First-principles data

## ScAl₂Ga₂N₅ (#5)
DFT-HSE06 results
cell volume per atom: 11.5 Å³/atom

## SmTi2GaN (P4/mmm), at 3 GPa
DFT-PBEsol results
lattice parameter a: 4.131 Å
lattice parameter c: 4.653 Å
ρ: 6.898 g/cm³
average nearest-neighbour interatomic distance: 2.289 Å
mean bond length between the Ga site and its 12 nearest neighbours: 3.048 Å